First-principles data

formula & symmetry & functional & result \\
\hline
K3O(NO2) & I4cm & r²SCAN & electrons per atom (filled shells, K 3p) 6.0; band centre from the valence band top (filled shells, K 3p) -13.86 eV; electrons per atom (filled shells, N 2p) 2.5; band centre from the valence band top (filled shells, N 2p) -8.45 eV; electrons per atom (filled shells, O 2p) 4.6; band centre from the valence band top (filled shells, O 2p) -3.62 eV \\
ErZrSb & I4/mmm & r²SCAN & electrons per atom (filled shells, Er 5d) 2.2; band centre from the Fermi level (filled shells, Er 5d) -1.99 eV; electrons per atom (filled shells, Zr 4d) 3.2; band centre from the Fermi level (filled shells, Zr 4d) -1.47 eV; electrons per atom (filled shells, Sb 5s) 1.4; band centre from the Fermi level (filled shells, Sb 5s) -10.05 eV \\
Fe2Pd(P2O7)2 & P21/c & r²SCAN+U & electrons per atom (filled shells, Fe 3d) 5.6; band centre from the valence band top (filled shells, Fe 3d) -6.61 eV; electrons per atom (filled shells, Pd 4d) 8.6; band centre from the valence band top (filled shells, Pd 4d) -1.23 eV; electrons per atom (filled shells, P 3p) 1.1; band centre from the valence band top (filled shells, P 3p) -6.29 eV \\
BaGa3 & P63/mmc & r²SCAN & electrons per atom (filled shells, Ba 5p) 5.9; band centre from the Fermi level (filled shells, Ba 5p) -13.54 eV; electrons per atom (filled shells, Ga 4s) 1.3; band centre from the Fermi level (filled shells, Ga 4s) -5.36 eV; electrons per atom (filled shells, Ga 4p) 2.2; band centre from the Fermi level (filled shells, Ga 4p) -2.88 eV \\
Ba2La4Sb3N2 & I4/mmm & r²SCAN+rVV10 & electrons per atom (filled shells, Sb 5s) 1.6; band centre from the Fermi level (filled shells, Sb 5s) -8.97 eV; electrons per atom (filled shells, Sb 5p) 4.1; band centre from the Fermi level (filled shells, Sb 5p) -2.14 eV; electrons per atom (filled shells, N 2p) 4.0; band centre from the Fermi level (filled shells, N 2p) -2.41 eV \\
CsCuSe4 & P212121 & r²SCAN+rVV10 & electrons per atom (filled shells, Cs 5p) 6.0; band centre from the valence band top (filled shells, Cs 5p) -8.27 eV; electrons per atom (filled shells, Cu 3d) 9.7; band centre from the valence band top (filled shells, Cu 3d) -1.77 eV; electrons per atom (filled shells, Se 4p) 4.4; band centre from the valence band top (filled shells, Se 4p) -3.04 eV \\
Sc2PtAu & Amm2 & r²SCAN & electrons per atom (filled shells, Sc 3d) 1.8; band centre from the Fermi level (filled shells, Sc 3d) -2.36 eV; electrons per atom (filled shells, Pt 5d) 9.1; band centre from the Fermi level (filled shells, Pt 5d) -3.44 eV; electrons per atom (filled shells, Au 5d) 9.6; band centre from the Fermi level (filled shells, Au 5d) -5.50 eV \\
Zr4Ir12B15 & P-1 & r²SCAN & electrons per atom (filled shells, Zr 4d) 3.0; band centre from the Fermi level (filled shells, Zr 4d) -4.31 eV; electrons per atom (filled shells, Ir 5d) 7.8; band centre from the Fermi level (filled shells, Ir 5d) -4.38 eV; electrons per atom (filled shells, B 2p) 2.5; band centre from the Fermi level (filled shells, B 2p) -5.47 eV \\
Sr2AgGe3 & Fmmm & r²SCAN & electrons per atom (filled shells, Ag 4d) 9.8; band centre from the Fermi level (filled shells, Ag 4d) -5.53 eV; electrons per atom (filled shells, Ge 4s) 1.5; band centre from the Fermi level (filled shells, Ge 4s) -8.90 eV; electrons per atom (filled shells, Ge 4p) 3.4; band centre from the Fermi level (filled shells, Ge 4p) -2.78 eV \\
Sr2AgSbO6 & P21/c & r²SCAN & electrons per atom (filled shells, Ag 4d) 9.1; band centre from the valence band top (filled shells, Ag 4d) -3.96 eV; electrons per atom (filled shells, Sb 5s) 0.7; band centre from the valence band top (filled shells, Sb 5s) -7.52 eV; electrons per atom (filled shells, Sb 5p) 1.0; band centre from the valence band top (filled shells, Sb 5p) -4.06 eV \\
Cs3TmBi2S6 & C2/m & r²SCAN+rVV10 & electrons per atom (filled shells, S 3p) 4.9; band centre from the valence band top (filled shells, S 3p) -1.72 eV \\
YScS2 & R3m & r²SCAN & electrons per atom (filled shells, Y 4d) 2.2; electrons per atom (filled shells, Sc 3d) 1.9; electrons per atom (filled shells, S 3p) 4.7; band centre from the Fermi level (filled shells, S 3p) -5.32 eV \\
Cs3Ce3ThSe8 & R-3m & r²SCAN+rVV10 & electrons per atom (filled shells, Cs 5p) 6.0; band centre from the valence band top (filled shells, Cs 5p) -9.30 eV; electrons per atom (filled shells, Ce 5d) 1.7; electrons per atom (filled shells, Ce 4f) 1.2; band centre from the valence band top (filled shells, Ce 4f) -0.24 eV; electrons per atom (filled shells, Th 6d) 2.3 \\
CsHg2S2Br & Pmmn & r²SCAN+rVV10 & electrons per atom (filled shells, Cs 5p) 6.0; band centre from the valence band top (filled shells, Cs 5p) -7.42 eV; electrons per atom (filled shells, Hg 5d) 9.9; band centre from the valence band top (filled shells, Hg 5d) -6.34 eV; electrons per atom (filled shells, S 3p) 4.9; electrons per atom (filled shells, Br 4p) 5.8 \\
Ba2Pd4CuSn3 & P-4m2 & r²SCAN & electrons per atom (filled shells, Ba 5p) 6.0; band centre from the Fermi level (filled shells, Ba 5p) -13.41 eV; electrons per atom (filled shells, Pd 4d) 9.4; band centre from the Fermi level (filled shells, Pd 4d) -3.04 eV; electrons per atom (filled shells, Cu 3d) 9.8; band centre from the Fermi level (filled shells, Cu 3d) -2.17 eV \\
HfP2O6F2 & P-3m1 & r²SCAN+rVV10 & electrons per atom (filled shells, Hf 5d) 1.7; band centre from the valence band top (filled shells, Hf 5d) -4.13 eV; electrons per atom (filled shells, P 3p) 1.0; band centre from the valence band top (filled shells, P 3p) -5.37 eV; electrons per atom (filled shells, O 2p) 5.0; band centre from the valence band top (filled shells, O 2p) -2.81 eV \\
KTl2SbCl6 & R3 & r²SCAN+rVV10 & electrons per atom (filled shells, K 3p) 6.0; band centre from the valence band top (filled shells, K 3p) -12.10 eV; electrons per atom (filled shells, Tl 6s) 2.0; band centre from the valence band top (filled shells, Tl 6s) -3.35 eV; electrons per atom (filled shells, Tl 6p) 0.7; electrons per atom (filled shells, Sb 5s) 1.9 \\
Tl2CeUO6 & Fm-3m & r²SCAN & electrons per atom (filled shells, Tl 6s) 1.8; band centre from the valence band top (filled shells, Tl 6s) -2.92 eV; electrons per atom (filled shells, Tl 6p) 0.5; band centre from the valence band top (filled shells, Tl 6p) -2.75 eV; electrons per atom (filled shells, Ce 5d) 1.4; band centre from the valence band top (filled shells, Ce 5d) -3.35 eV \\
BaPd5Ge2 & Immm & r²SCAN & electrons per atom (filled shells, Ba 5p) 5.9; band centre from the Fermi level (filled shells, Ba 5p) -13.49 eV; electrons per atom (filled shells, Pd 4d) 9.4; band centre from the Fermi level (filled shells, Pd 4d) -3.16 eV; electrons per atom (filled shells, Ge 4s) 1.5; band centre from the Fermi level (filled shells, Ge 4s) -9.13 eV \\
FrInTe & Cmcm & r²SCAN+rVV10 & electrons per atom (filled shells, In 5s) 1.3; band centre from the Fermi level (filled shells, In 5s) -5.40 eV; electrons per atom (filled shells, In 5p) 1.8; electrons per atom (filled shells, Te 5s) 1.8; band centre from the Fermi level (filled shells, Te 5s) -11.24 eV; electrons per atom (filled shells, Te 5p) 4.8 \\
Cs2Rb3TlF6 & C2/m & r²SCAN & electrons per atom (filled shells, Tl 6p) 0.5; band centre from the valence band top (filled shells, Tl 6p) -2.22 eV; electrons per atom (filled shells, F 2p) 5.8; band centre from the valence band top (filled shells, F 2p) -1.41 eV \\
Ce3Si2S8Br & C2/c & r²SCAN & electrons per atom (filled shells, Br 4p) 5.4; band centre from the valence band top (filled shells, Br 4p) -2.62 eV \\
C18H18Cu3N18Na2O6 & P-1 & r²SCAN+rVV10 & electrons per atom (filled shells, N 2p) 3.2; band centre from the valence band top (filled shells, N 2p) -5.21 eV; electrons per atom (filled shells, H 1s) 0.7; band centre from the valence band top (filled shells, H 1s) -5.93 eV \\
Sr2MnInS5 & Cmc21 & r²SCAN & electrons per atom (filled shells, Mn 3d) 5.3; band centre from the Fermi level (filled shells, Mn 3d) -3.13 eV; electrons per atom (filled shells, In 5s) 0.9; band centre from the Fermi level (filled shells, In 5s) -6.94 eV; electrons per atom (filled shells, In 5p) 1.6; electrons per atom (filled shells, S 3p) 5.0 \\
CsMnZr6I14 & Cmce & r²SCAN+rVV10 & electrons per atom (filled shells, Cs 5p) 6.0; band centre from the valence band top (filled shells, Cs 5p) -8.98 eV; electrons per atom (filled shells, Mn 3d) 5.8; band centre from the valence band top (filled shells, Mn 3d) -1.21 eV; electrons per atom (filled shells, Zr 4d) 2.9; band centre from the valence band top (filled shells, Zr 4d) -2.13 eV \\
CsKCuCl4 & P21/m & r²SCAN+U+rVV10 & electrons per atom (filled shells, Cs 5p) 6.0; band centre from the valence band top (filled shells, Cs 5p) -6.33 eV; electrons per atom (filled shells, K 3p) 6.0; band centre from the valence band top (filled shells, K 3p) -11.70 eV; electrons per atom (filled shells, Cu 3d) 9.3; band centre from the valence band top (filled shells, Cu 3d) -3.46 eV \\
Ba3Pd3Sn2 & Pnma & r²SCAN & electrons per atom (filled shells, Ba 5p) 6.0; band centre from the Fermi level (filled shells, Ba 5p) -14.11 eV; electrons per atom (filled shells, Pd 4d) 9.5; band centre from the Fermi level (filled shells, Pd 4d) -2.95 eV; electrons per atom (filled shells, Sn 5s) 1.6; band centre from the Fermi level (filled shells, Sn 5s) -7.37 eV \\
CoNiZnAl & F-43m & r²SCAN & electrons per atom (filled shells, Al 3p) 2.8; band centre from the Fermi level (filled shells, Al 3p) -4.04 eV \\
mawbyite (PbFe2(AsO4)2(OH)2) & - & r²SCAN+U & electrons per atom (filled shells, H 1s) 0.3; band centre from the valence band top (filled shells, H 1s) -6.24 eV; electrons per atom (filled shells, As 4s) 0.5; band centre from the valence band top (filled shells, As 4s) -9.00 eV; electrons per atom (filled shells, As 4p) 1.2; band centre from the valence band top (filled shells, As 4p) -5.12 eV \\
NaLaCd2O4 & I4/mmm & r²SCAN & electrons per atom (filled shells, La 5d) 1.3; band centre from the valence band top (filled shells, La 5d) -2.47 eV; electrons per atom (filled shells, La 4f) 0.3; band centre from the valence band top (filled shells, La 4f) -1.09 eV; electrons per atom (filled shells, Cd 4d) 9.9; band centre from the valence band top (filled shells, Cd 4d) -6.98 eV \\
SrMnFeC2 & I-4m2 & r²SCAN & electrons per atom (filled shells, Mn 3d) 5.7; band centre from the Fermi level (filled shells, Mn 3d) -3.20 eV; electrons per atom (filled shells, Fe 3d) 6.8; band centre from the Fermi level (filled shells, Fe 3d) -2.66 eV; electrons per atom (filled shells, C 2p) 3.6; band centre from the Fermi level (filled shells, C 2p) -4.26 eV \\
C5H4MgN2O5 & P21 & r²SCAN+rVV10 & electrons per atom (filled shells, H 1s) 0.5; band centre from the valence band top (filled shells, H 1s) -7.24 eV \\